First-principles data

At the r2SCAN+U level, monoclinic Fe$_{3}$CrO$_{6}$ [C2] (element: Fe) shows a Fe EFG V$_{zz}$ of -4.89 10²¹ V/m² and a Fe quadrupolar asymmetry parameter η$_{Q}$ of 0.42.